amorphous GaZnO_x (Ga/Zn = 1/2), Zn atom (bonded to 4 O at 1.89 to 2.05 Å) (the higher in coupling of 2 such), non-defective cell, melt-quench realization 1 | DFT-r2SCAN (remark: such values missed their lab check; a learned potential made the glass; the sign means little, as η is near 1) | ⁶⁷Zn quadrupolar coupling constant C_Q 26.6 MHz | ηQ 0.99
gas-phase reaction BF(OH)2 → BF(OH) + OH | PBE0-D3(BJ) (remark: not checked against measurements) | BDE at 298 K 602.2 kJ/mol | reaction entropy change at 298 K, 1 bar 163 J/(mol K)
Cu₂O(100) surface bearing 5.6 bridging OH groups per nm², representing the native oxide of copper, reaction O-H* + HfCp2Me2 → O-Hf(C5H5)2Me* + CH4 (HfCp2Me2 = bis(cyclopentadienyl)dimethylhafnium), A = 1.43 nm², P = 10 Pa | transition-state theory on r2SCAN+rVV10 (remark: this method missed its lab check on sticking probabilities) | kB T² d ln k/dT for the reaction from the adsorbed state at 250 °C 0.29 eV | log10 of the attempt frequency for reaction from the adsorbed state in s⁻¹ at 250 °C 11.1 | common logarithm of the forward reaction rate coefficient (per second, from the adsorbed state) at 250 °C 8.3 | log10 of the backward rate constant (s⁻¹) at 250 °C -8.9 | decadic logarithm of the reaction probability per incident molecule at 250 °C -0.8
TiO₂ in its anatase form, (101) film, +2% epitaxial strain, C2/m phase, ideal anatase axes | DFT (LDA) (remark: the same calculation in PBEsol on the r2SCAN+rVV10 structure missed its lab check) | clamped-ion permittivity ε∞,a 7.07 | ion-clamped dielectric constant along b 6.69 | ε∞ (E ∥ c) 6.30
Ru(0001) slab with an ordered (2×2) overlayer of O adatoms in threefold hcp positions (¼ monolayer), surface Ru atom (bonded to 9 Ru, and to I of the adsorbate; 1.2 Å below the adsorbate-free surface's top heavy atom; one of 3 alike) beside reacted SiH2I2 (split into HISi (on O and Ru), H (on Ru) and I (on Ru)), 0.99 nm⁻² coverage | RPBE ΔSCF on r2SCAN+rVV10 geometries (remark: its lab check passed, but had no case like this; other products may be lower) | Ru 3d5/2 binding energy (referenced to the Fermi level, calibrated to one measured line) 279.69 eV | EB(Ru 3d5/2) − EB(substrate Ru 3d5/2) -0.31 eV
wurtzite AlN with 25% In on the cation sublattice, the In atoms filling neighboring basal planes in turn, no external stress, supercell composition Al₃₆In₁₂N₄₈ | HSE06 on r2SCAN+rVV10 geometries (remark: this method missed its lab check) | calculated E_gap (counting any defect levels) 2.62 eV
gaseous W(PH3), name: (phosphine)tungsten | binary-encounter-Bethe (BEB) theory on Hartree-Fock orbitals with an ωB97M-V threshold (remark: not checked against measurements; its ionization threshold is unsure; Hartree-Fock's electronic state may differ from DFT's; a ground state's spin is unsure) | maximum total electron-impact ionization cross section 11.5 Å² | peak position of the electron-impact ionization cross section 54 eV
CuAl₂ (No. 140), missing Al atom (v_Al) | DFT-r2SCAN | relaxation volume in a 96-site supercell -3.2 Å^3
centrosymmetric orthorhombic (Pbcn) HfO₂ with La dopants on 6.25% and W dopants on 3.12% of the metal sites, 0 GPa, Hf₂₉La₂WO₆₄ quasirandom supercell, single configuration | r2SCAN+rVV10 (remark: not checked against measurements) | shortest pseudocubic lattice parameter 4.976 Å | pseudocubic lattice parameter bpc, with apc ≤ bpc ≤ cpc 5.193 Å | largest pseudocubic lattice parameter 5.658 Å
CH4 adsorbed on Si(100)-(2×1), with one NH2 and one H on each dimer, and every NH2 on the same side of the row, coverage 0.85 per nm², intact | ωB97M-V//r2SCAN+rVV10 (remark: not checked against measurements) | adsorption energy (negative if bound) -0.14 eV
O-terminated TiN(111) (1 ML of O on the sites of the next N layer, with H on one third of the O atoms), C atom (in C6H20N3Sn, which has no bond to the surface; bonded to 3 H and N; one of 6 alike) of reacted Sn(NMe2)4 (split into C6H20N3Sn (with H2 from the slab, with no bond to the surface) and C2H7N (with H from the slab, with no bond to the surface)), 1.08 nm⁻² coverage | PBEsol ΔSCF on r2SCAN+rVV10 geometries (remark: not checked against measurements; an idealized termination; other products may be lower; the hole is probably overscreened in this small cell) | C 1s binding energy shift with respect to C bound to 3 H and one N in gas-phase TDMASn after adding the work function of the adsorbate-free surface -0.99 eV
the reaction HCHO* → CH2* + O* on Al/Co-terminated CoAl(110) | RPBE//rev-vdW-DF2 (remark: not checked against measurements) | reaction energy with each species adsorbed separately -0.53 eV
zinc-blende GeSi (No. 216), interstitial Na (Naᵢ), ordered approximant, net defect charge +1 e, 1×10²⁶ defects/m³, e-ph scattering omitted | r2SCAN + T-matrix and Boltzmann transport (remark: this method missed its lab check on dopants that give free carriers; the real, disordered material conducts heat much less well) | defect contribution to the mean phonon scattering rate at 0.5 THz 0.0037 ns⁻¹ | defect contribution to the mean phonon scattering rate at 1 THz 0.065 ns⁻¹ | defect contribution to the mean phonon scattering rate at 1.5 THz 0.39 ns⁻¹ | defect contribution to the mean phonon scattering rate at 2 THz 1.7 ns⁻¹ | defect contribution to the mean phonon scattering rate at 3 THz 32 ns⁻¹ | defect contribution to the mean phonon scattering rate at 4 THz 67 ns⁻¹
isolated Pb atom on substrate-free 1H-WS₂ single layer with two side-by-side through-thickness S divacancies, relaxed adsorption geometry | r2SCAN+rVV10 | net Bader charge of Pb 0.58 e | atomic moment of lead by Hirshfeld analysis 0.00 μ_B | total spin moment of the cell 0 μ_B | minimum Pb–W distance 2.98 Å
the gas-phase dissociation C6F12O → i-C3F7 + CF3CF2CO, parent molecule: perfluoro(2-methyl-3-pentanone) | ωB97M-V//ωB97X-D3(BJ) (remark: not checked against measurements) | bond cleavage energy at 0 K 3.26 eV
organosilicate glass (SiCOH) with CH2 as a quarter of its bridges (modelled as Si32C16O48H32), one N2 molecule, at one cell's bottleneck, in a ring of 9 Si, 3 C and 6 O atoms, centred 0.67 Å from the nearest atom of the undisturbed glass, closest contact N to H 2.25 Å | r2SCAN+rVV10 (remark: the glass is a bond-switching model) | hopping distance for the barrier crossing 9.4 Å | net displacement of the most displaced host atom in the barrier-crossing event 0.1 Å | Em of that single hop from its higher-energy site (coarser settings) 1.35 eV | single-jump Ea from the more stable side (coarser settings) 1.36 eV